Simulation summary

amorphous InGaZnO4 (cooled at 270 K/ps), O atom (bonded to 1 In and 2 Ga at 1.83 to 2.30 Å), defect-free, quenched sample 2 by DFT (r2SCAN) (remark: such values missed their lab check; a learned potential made the glass) => C_Q(¹⁷O) 5.88 MHz, η (EFG) 0.76